Simulation summary

At the DFT (PBE) level, Ge₂Si [Fm-3m] shows a formation energy from the elements of 0.38 eV/atom.
According to DFT (PBEsol), cubic RbPbBr3 [Pm-3m] has a formation energy from the elements of -1.34 eV/atom.
According to PBE+U, CrCuTl₄F₈ [P4/mmm] has a formation energy from the elements of -2.18 eV/atom.
At the PET-OMAD-S (machine-learned potential) level, BSb [P4/nmm] (remark: doubtful: it includes the strain energy of another functional's geometry) shows a formation energy from the elements of 0.86 eV/atom.
At the PBE+D3(BJ) level, ReWSe₄ [P-6m2] shows a formation energy from the elements of -0.31 eV/atom.
At the PET-OMat-S (machine-learned potential) level, Ru2GeSi [P4/mmm] shows a formation energy from the elements of -0.41 eV/atom.
According to DFT (r2SCAN), Ni4InGaAl2 [Pmmm] (remark: doubtful: it includes the strain energy of another functional's geometry) has a formation energy from the elements of -0.44 eV/atom.
According to DFT (PBE), WGeSi [I4mm] (remark: doubtful: it includes the strain energy of another functional's geometry) has a formation energy from the elements of -0.09 eV/atom.
At the DFT (PBEsol) level, Si₂TiO₆ [P-3m1] shows a formation energy from the elements of -2.17 eV/atom.
At the DFT (PBE) level, Sb₂TaMoO₈ [I-4] shows a formation energy from the elements of -1.78 eV/atom.
According to SCAN, Ca6BiSiN2 [Fm-3m] has a formation energy from the elements of -0.97 eV/atom.
According to DFT (r2SCAN), CdRh2O4 [Fd-3m] (remark: doubtful) has a formation energy from the elements of -1.08 eV/atom.
At the optB86b-vdW level, Sn5S3Se7 [Cm] (remark: doubtful: it includes the strain energy of another functional's geometry) shows a formation energy from the elements of -0.42 eV/atom.
According to rev-vdW-DF2, InGaCa₂ [Amm2] has a formation energy from the elements of -0.48 eV/atom.
According to SCAN, K4Sb3Br3 [Cm] (remark: doubtful: it includes the strain energy of another functional's geometry) has a formation energy from the elements of -1.08 eV/atom.
At the PBE+U level, Lu₃Sb₃V₂O₁₄ [C2] shows a formation energy from the elements of -2.73 eV/atom.